First-principles data

N₂H₄* → NH₂NH* + H* on EtCp-precovered Ru(0001) (1.9 EtCp/nm²) (1.59 nm² cell) was studied in r2SCAN+rVV10//rev-vdW-DF2 (remark: the same calculation in rev-vdW-DF2 missed its lab check on clean surfaces' barriers; the clean surface's cell may differ in width), where its energy of the transition state less that on the clean surface, both relative to the gas equals 0.56 eV.